Computed values

- the reaction SiHBr2* → SiHBr* + Br* on Si-terminated hexagonal MoSi2(10-11): harmonic transition-state theory on rev-vdW-DF2 (remark: this method missed its lab check on barriers; the surface itself rearranges; an earlier saddle may be higher) log10 k_f(200 °C) in s⁻¹ 11.7, log10 k_f(300 °C) in s⁻¹ 11.9, log10 k_f(400 °C) in s⁻¹ 12.0, log10 of the reverse rate constant in s⁻¹ at 300 °C, per site at unit coverages 6.1
- reaction Co(iPr-amd)2* → Co(CH3CH(CH2)NC(CH3)NCH(CH3)CH3)(iPr-amd)* + H* on Co(0001), iPr-amd: N,N'-diisopropylacetamidinate: harmonic transition-state theory on RPBE//rev-vdW-DF2 (remark: may be bound too weakly, as this method favours another spin; the reactant is unbound in this method, so this means little) log10 k_f(200 °C) in s⁻¹ -4.3, log10 k_f(300 °C) in s⁻¹ -1.6, log10 k_f(400 °C) in s⁻¹ 0.2
- Ir(CH2CHCH2)(CO)2* → Ir(CH2CHCH2)(CO)* + CO* on Si-terminated IrSi(011) (b < a < c): harmonic transition-state theory on optB88-vdW//rev-vdW-DF2 (remark: the same calculation in rev-vdW-DF2 missed its lab check on barriers; the barrier may be too low, as DFT didn't follow the whole path) log10 k_f(200 °C) in s⁻¹ 6.6, log10 k_f(300 °C) in s⁻¹ 7.7, log10 k_f(400 °C) in s⁻¹ 8.4, log10 of the reverse rate constant in s⁻¹ at 300 °C, per site at unit coverages 5.3
- elementary step CH2CCH* + O* → CHCCH* + OH* on Ru(10-11): harmonic transition-state theory on optB88-vdW//rev-vdW-DF2 (remark: the same calculation in rev-vdW-DF2 missed its lab check on barriers) log10 of the forward reaction rate per site in s⁻¹ at unit coverages and 200 °C -1.6, log10 of the forward reaction rate per site in s⁻¹ at unit coverages and 300 °C 1.0, log10 of the forward reaction rate per site in s⁻¹ at unit coverages and 400 °C 2.8, log10 of the reverse rate constant in s⁻¹ at 300 °C, per site at unit coverages 2.3
- surface reaction CH3CHC(a) → CH2CHC(a) + H(a) on the N termination of ε-TaN(10-11): harmonic transition-state theory on RPBE//rev-vdW-DF2 log10 k_f(200 °C) in s⁻¹ 3.7, log10 k_f(300 °C) in s⁻¹ 5.1, log10 k_f(400 °C) in s⁻¹ 6.2, log10 of the reverse rate constant in s⁻¹ at 300 °C, per site at unit coverages 2.4
- reaction CH3CH2CHC* → CH3CHCHC* + H* on Si-terminated ZrSi2(021) (axes c < a < b): harmonic transition-state theory on RPBE//rev-vdW-DF2 log10 k_f(200 °C) in s⁻¹ 2.1, log10 k_f(300 °C) in s⁻¹ 3.9, log10 k_f(400 °C) in s⁻¹ 5.2, log10 of the reverse rate constant in s⁻¹ at 300 °C, per site at unit coverages 2.2
- the reaction MoBr2* + H* → MoBr* + HBr* on Mo/N-terminated β-Mo2N(001): harmonic transition-state theory on RPBE//rev-vdW-DF2 (remark: the program warned about an electronic state; only an estimate, as no saddle converged) log10 of the forward reaction rate per site in s⁻¹ at unit coverages and 200 °C -14.5, log10 of the forward reaction rate per site in s⁻¹ at unit coverages and 300 °C -9.7, log10 of the forward reaction rate per site in s⁻¹ at unit coverages and 400 °C -6.4, log10 of the reverse rate constant in s⁻¹ at 300 °C, per site at unit coverages 6.9
- elementary step SiBr3* → SiBr2* + Br* over the silicon-terminated (021) facet of C49-phase TiSi2 (axis convention a < c < b): harmonic transition-state theory on optB88-vdW//rev-vdW-DF2 (remark: the same calculation in rev-vdW-DF2 missed its lab check on barriers; the saddle is mainly another motion than the bond's breaking) log10 k_f(200 °C) in s⁻¹ 9.0, log10 k_f(300 °C) in s⁻¹ 9.6, log10 k_f(400 °C) in s⁻¹ 10.0, log10 of the reverse rate constant in s⁻¹ at 300 °C, per site at unit coverages 4.0
- AlH(CH3)I* → AlHI* + CH3* on Al-terminated Al3Ti(110): harmonic transition-state theory on r²SCAN+rVV10//rev-vdW-DF2 (remark: the same calculation in rev-vdW-DF2 missed its lab check on barriers) log10 k_f(200 °C) in s⁻¹ 7.5, log10 k_f(300 °C) in s⁻¹ 8.3, log10 k_f(400 °C) in s⁻¹ 8.8, log10 of the reverse rate constant in s⁻¹ at 300 °C, per site at unit coverages 12.3, log10 of the reactive sticking coefficient at 300 °C 0.0
- surface reaction CH3CH2CH3_ads → CH3CHCH3_ads + H_ads on TiN(100), N/Ti termination: harmonic transition-state theory on RPBE//rev-vdW-DF2 (remark: the reactant is unbound in this method, so this means little) log10 k_f(200 °C) in s⁻¹ -6.1, log10 k_f(300 °C) in s⁻¹ -3.0, log10 k_f(400 °C) in s⁻¹ -0.8
- the reaction Co(Me-amd)2* → Co(Me-amd)* + Me-amd* on Si-terminated CoSi2(111), Me-amd: N,N'-dimethylacetamidinate: harmonic transition-state theory on optB88-vdW//rev-vdW-DF2 (remark: the same calculation in rev-vdW-DF2 missed its lab check on barriers; no saddle, as the path falls straight to the products) log10 k_f(200 °C) in s⁻¹ 10.8, log10 k_f(300 °C) in s⁻¹ 11.0, log10 k_f(400 °C) in s⁻¹ 11.1, log10 of the reverse rate constant in s⁻¹ at 300 °C, per site at unit coverages 2.1, log10 of the reactive sticking coefficient at 300 °C 0.0
- SiI3OCH3* → CH3O* + SiI3* on Si-terminated TaSi2(10-12): harmonic transition-state theory on rev-vdW-DF2 (remark: this method missed its lab check on barriers; the path may rise further; only an estimate, as no saddle converged; further bonds break past the saddle) log10 k_f(200 °C) in s⁻¹ 8.4, log10 k_f(300 °C) in s⁻¹ 9.0, log10 k_f(400 °C) in s⁻¹ 9.4, log10 of the reverse rate constant in s⁻¹ at 300 °C, per site at unit coverages -2.4, log10 of the reactive sticking coefficient at 300 °C -3.4
- SiH2Cl2(ad) → SiHCl2(ad) + H(ad) on Co/Si-terminated CoSi(100) precovered with 8.5 × 10¹⁴ Cl atoms/cm², surface cell area 1.17 nm²: harmonic transition-state theory on rev-vdW-DF2 (remark: this method missed its lab check on clean surfaces' barriers; the surface itself rearranges; it may split as it lands; getting through the layer probably has a higher barrier) log10 k_f(200 °C) in s⁻¹ 0.3, log10 k_f(300 °C) in s⁻¹ 2.2, log10 k_f(400 °C) in s⁻¹ 3.6
- step TiHBr3* + H* → TiBr3* + H2* on the Al-terminated γ-TiAl(110) surface: harmonic transition-state theory on r²SCAN+rVV10//rev-vdW-DF2 (remark: the same calculation in rev-vdW-DF2 missed its lab check on barriers; the saddle is only one stage's, and another may be higher; a lower path, on which other bonds change too, may exist; DFT didn't follow the whole path; the slab's lower magnetic state isn't used) log10 of the forward reaction rate per site in s⁻¹ at unit coverages and 200 °C -2.6, log10 of the forward reaction rate per site in s⁻¹ at unit coverages and 300 °C 0.2, log10 of the forward reaction rate per site in s⁻¹ at unit coverages and 400 °C 2.2
- surface reaction CH2CHC(O)CHCHCHC_ads → CH2CHC(O)CHCCHC_ads + H_ads on single-crystal Ni(111): harmonic transition-state theory on RPBE//rev-vdW-DF2 (remark: close to its periodic image, so may depend on the cell's size) log10 k_f(200 °C) in s⁻¹ 5.3, log10 k_f(300 °C) in s⁻¹ 6.7, log10 k_f(400 °C) in s⁻¹ 7.7
- reaction Me-amd* → CH3NC(CH3)NCH2* + H* on Ru/Si-terminated CsCl-type RuSi(110), Me-amd: N,N'-dimethylacetamidinate: harmonic transition-state theory on r²SCAN+rVV10//rev-vdW-DF2 (remark: the same calculation in rev-vdW-DF2 missed its lab check on barriers) log10 k_f(200 °C) in s⁻¹ 3.0, log10 k_f(300 °C) in s⁻¹ 4.8, log10 k_f(400 °C) in s⁻¹ 6.1, log10 of the reverse rate constant in s⁻¹ at 300 °C, per site at unit coverages 8.4
- elementary step CHC(O)CC(C)O* + O* → CC(O)CC(C)O* + OH* on Mo(321): harmonic transition-state theory on r²SCAN+rVV10//rev-vdW-DF2 (remark: the same calculation in rev-vdW-DF2 missed its lab check on barriers) log10 of the forward reaction rate per site in s⁻¹ at unit coverages and 200 °C -3.4, log10 of the forward reaction rate per site in s⁻¹ at unit coverages and 300 °C -0.4, log10 of the forward reaction rate per site in s⁻¹ at unit coverages and 400 °C 1.6, log10 of the reverse rate constant in s⁻¹ at 300 °C, per site at unit coverages 6.5
- reaction Ir(cyclo[CH2CHCHCHCHCH])(MeCp)* → Ir(MeCp)* + cyclo[CH2CHCHCHCHCH]* on Ir(211): harmonic transition-state theory on rev-vdW-DF2 (remark: this method missed its lab check on barriers; a pose with a barely broken bond is lower; an earlier saddle may be higher) log10 k_f(200 °C) in s⁻¹ 12.9, log10 k_f(300 °C) in s⁻¹ 12.9, log10 k_f(400 °C) in s⁻¹ 12.8
- surface reaction cyclo[CH(SiH3)CHCHCHCH]* → cyclo[CH(SiH2)CHCHCHCH]* + H* over the Si-terminated (110) plane of Mo3Si: harmonic transition-state theory on rev-vdW-DF2 (remark: this method missed its lab check on barriers) log10 k_f(200 °C) in s⁻¹ 11.6, log10 k_f(300 °C) in s⁻¹ 11.9, log10 k_f(400 °C) in s⁻¹ 12.2, log10 of the reactive sticking coefficient at 300 °C 0.0
- F atom transfer from adsorbed SiHF3 to the Si-terminated NiSi2(111) surface, leaving SiHF2*: harmonic transition-state theory on optB88-vdW//rev-vdW-DF2 (remark: the same calculation in rev-vdW-DF2 missed its lab check on barriers) log10 k_f(200 °C) in s⁻¹ 0.2, log10 k_f(300 °C) in s⁻¹ 2.2, log10 k_f(400 °C) in s⁻¹ 3.6, log10 of the reverse rate constant in s⁻¹ at 300 °C, per site at unit coverages -1.3, log10 of the reactive sticking coefficient at 300 °C -10.9
- surface reaction CH2CHCHC_ads → CHCHCHC_ads + H_ads on single-crystal W(110): harmonic transition-state theory on RPBE//rev-vdW-DF2 log10 k_f(200 °C) in s⁻¹ 11.3, log10 k_f(300 °C) in s⁻¹ 11.7, log10 k_f(400 °C) in s⁻¹ 11.9, log10 of the reverse rate constant in s⁻¹ at 300 °C, per site at unit coverages 3.8
- the reaction Ni(C2H5)Cl* → NiCl* + C2H5* on Al/Ni-terminated NiAl(110): harmonic transition-state theory on rev-vdW-DF2 (remark: this method missed its lab check on barriers) log10 k_f(200 °C) in s⁻¹ 5.3, log10 k_f(300 °C) in s⁻¹ 6.5, log10 k_f(400 °C) in s⁻¹ 7.3, log10 of the reverse rate constant in s⁻¹ at 300 °C, per site at unit coverages 10.6
- the reaction Zn(C2H5)F* → Zn(C2H5)* + F* on Rh(111): harmonic transition-state theory on rev-vdW-DF2 (remark: this method missed its lab check on barriers) log10 k_f(200 °C) in s⁻¹ 10.4, log10 k_f(300 °C) in s⁻¹ 10.8, log10 k_f(400 °C) in s⁻¹ 11.2, log10 of the reverse rate constant in s⁻¹ at 300 °C, per site at unit coverages 12.0, log10 of the reactive sticking coefficient at 300 °C 0.0
- reaction ScCpCl* → ScCl* + (Cp)* on Sc/Si-terminated ScSi(010) (axes c < a < b): harmonic transition-state theory on rev-vdW-DF2 (remark: this method missed its lab check on barriers; the program warned about an electronic state; a much lower path may exist) log10 k_f(200 °C) in s⁻¹ -2.9, log10 k_f(300 °C) in s⁻¹ 0.0, log10 k_f(400 °C) in s⁻¹ 2.1, log10 of the reverse rate constant in s⁻¹ at 300 °C, per site at unit coverages 8.4
- Al(C2H5)Cl2(a) → AlCl2(a) + C2H5(a), RhAl(110), Al/Rh termination: harmonic transition-state theory on r²SCAN+rVV10//rev-vdW-DF2 (remark: the same calculation in rev-vdW-DF2 missed its lab check on barriers) log10 k_f(200 °C) in s⁻¹ 7.9, log10 k_f(300 °C) in s⁻¹ 8.6, log10 k_f(400 °C) in s⁻¹ 9.1, log10 of the reverse rate constant in s⁻¹ at 300 °C, per site at unit coverages 10.3, log10 of the reactive sticking coefficient at 300 °C 0.0
- H atom transfer from adsorbed AlH3F to the Al-terminated RuAl(100) surface, leaving AlH2F*: harmonic transition-state theory on r²SCAN+rVV10//rev-vdW-DF2 (remark: the same calculation in rev-vdW-DF2 missed its lab check on barriers) log10 k_f(200 °C) in s⁻¹ 2.0, log10 k_f(300 °C) in s⁻¹ 4.1, log10 k_f(400 °C) in s⁻¹ 5.5, log10 of the reverse rate constant in s⁻¹ at 300 °C, per site at unit coverages 10.0
- splitting of chemisorbed SiF3I into adsorbed SiF2I and a fluorine adatom on Si-terminated WSi2(112) with the tetragonal structure: harmonic transition-state theory on r²SCAN+rVV10//rev-vdW-DF2 (remark: the same calculation in rev-vdW-DF2 missed its lab check on barriers) log10 k_f(200 °C) in s⁻¹ 3.1, log10 k_f(300 °C) in s⁻¹ 4.8, log10 k_f(400 °C) in s⁻¹ 5.9, log10 of the reverse rate constant in s⁻¹ at 300 °C, per site at unit coverages -6.1, log10 of the reactive sticking coefficient at 300 °C -8.3
- CH3CCHCCH(a) → CH3CCHC(a) + CH(a), NiSi(111), Ni/Si termination: harmonic transition-state theory on RPBE//rev-vdW-DF2 log10 k_f(200 °C) in s⁻¹ -2.9, log10 k_f(300 °C) in s⁻¹ 0.0, log10 k_f(400 °C) in s⁻¹ 2.0, log10 of the reverse rate constant in s⁻¹ at 300 °C, per site at unit coverages 1.0
- the reaction Al(hfac)Cl2* → AlCl2* + hfac* on Al-terminated θ-CuAl2(001), hfac: hexafluoroacetylacetonate: harmonic transition-state theory on rev-vdW-DF2 (remark: this method missed its lab check on barriers; DFT didn't follow the whole path) log10 k_f(200 °C) in s⁻¹ 3.6, log10 k_f(300 °C) in s⁻¹ 5.4, log10 k_f(400 °C) in s⁻¹ 6.6, log10 of the reactive sticking coefficient at 300 °C 0.0
- the reaction CH2OH* → HCHO* + H* on Cu(111): harmonic transition-state theory on RPBE//rev-vdW-DF2 log10 k_f(200 °C) in s⁻¹ 4.8, log10 k_f(300 °C) in s⁻¹ 6.3, log10 k_f(400 °C) in s⁻¹ 7.4, log10 of the reverse rate constant in s⁻¹ at 300 °C, per site at unit coverages 6.1
- reaction NbBr5* + SiI3* → NbBr4* + SiBrI3* on the Si-terminated NbSi2(10-12) surface: harmonic transition-state theory on rev-vdW-DF2 (remark: this method missed its lab check on barriers; further bonds break past the saddle) log10 of the forward reaction rate per site in s⁻¹ at unit coverages and 200 °C 1.8, log10 of the forward reaction rate per site in s⁻¹ at unit coverages and 300 °C 3.7, log10 of the forward reaction rate per site in s⁻¹ at unit coverages and 400 °C 5.0, log10 of the reverse rate constant in s⁻¹ at 300 °C, per site at unit coverages 8.0
- reaction Ni(iPr-amd)* → Ni(CH3CH(CH3)NC(CH3)NC(CH3)CH3)* + H* on Ni-terminated δ-Ni2Si(100) (axes b < a < c), iPr-amd: N,N'-diisopropylacetamidinate: harmonic transition-state theory on rev-vdW-DF2 (remark: this method missed its lab check on barriers) log10 k_f(200 °C) in s⁻¹ 8.6, log10 k_f(300 °C) in s⁻¹ 9.6, log10 k_f(400 °C) in s⁻¹ 10.2, log10 of the reverse rate constant in s⁻¹ at 300 °C, per site at unit coverages 8.4